transition-state theory on r2SCAN+rVV10 predicts that the reaction O-H* + HfCp2Cl2 → O-Hf(C5H5)2Cl* + HCl (HfCp2Cl2 = dichlorobis(cyclopentadienyl)hafnium) on amorphous TiO2 surface with an OH density of 4.1 nm⁻² (1.46 nm² cell, gas at 10 Pa) (remark: not checked against measurements; one patch of a glass that a learned potential made) has an Ea for desorption of the gaseous product (Arrhenius, 250 °C) of 0.57 eV, a log10(A_des / s⁻¹) for the gaseous product at 250 °C of 15.3 and a log10 of the desorption rate constant of the gaseous product in s⁻¹ at 250 °C of 9.8.

DFT (r2SCAN) gives an O atom (bonded to 1 In and 3 Zn at 1.97 to 2.19 Å) (the higher in coupling of 2 such) in amorphous In-Ga-Zn-O (In:Ga:Zn = 1:1:4) (defect-free, quenched sample 2) (remark: such values missed their lab check; a learned potential made the glass) a C_Q(¹⁷O) of 2.75 MHz and a ηQ of 0.52.

optB88-vdW on rev-vdW-DF2 geometries gives an ordered monolayer of the carboxylic acid C13H10O2 (R-COOH → RCOO* + ½ H2, R = biphenyl-4-yl) on bare Ru(0001) substrate (3.97 molecules per nm², 2 per cell) (remark: not checked against measurements) a grafting energy per molecule from the vapour onto the ungrafted surface (favourable when negative) of -2.30 eV.

DFT (r2SCAN) gives the Σ83 (735)[11-2] symmetric tilt grain boundary in fcc Rh a shortest Rh-Rh contact of 2.47 Å.

DFT (r2SCAN) predicts that an O atom (bonded to 3 In and 1 Ga; 3.18 Å from the defect) at an O vacancy (charge 0; the missing O was bonded to 3 In and 1 Ga; nearest metals Ga at 1.6 Å, In at 1.9 Å, In at 2.4 Å, In at 2.5 Å and In at 3.7 Å) in amorphous oxide of In and Ga in the atomic ratio 3:1 (remark: not checked against measurements; a learned potential made the glass; with the core hole its sign may differ) has an O 1s binding energy shift in the initial-state approximation, relative to the O mean in the pristine film of -0.17 eV and an initial-state contribution to the O 1s binding energy shift, referenced to the same atom with no defect present of 0.07 eV.

ωB97M-V//ωB97X-D3(BJ) gives the gas-phase dissociation HfCp2H2⁻ → HfCp2H⁻ + H (remark: not checked against measurements; a ground state's spin is unsure) a 0 K dissociation energy of 3.27 eV.

RPBE on rescaled rev-vdW-DF2 geometries gives subsurface interstitial N under the Al-terminated θ-CuAl2(001) surface (the most weakly bound atom of an adsorbed layer of 5.5 N atoms/nm² (4 per cell), with the others left on the surface, most stable site 2.15 to 4.3 Å deep) (remark: the same calculation in rev-vdW-DF2 missed its lab check on pure metals) an E − E(N on surface) of 0.70 eV.

scalar-relativistic Hartree-Fock gives an isolated pair of neutral P and Ti atoms (lowest electronic state found, spin-unrestricted) (remark: unlike r2SCAN's) a N↑ − N↓ at 1.2 Å separation of 3, a N↑ − N↓ at 1.6 Å separation of 3 and a N↑ − N↓ at 1.8 Å separation of 3.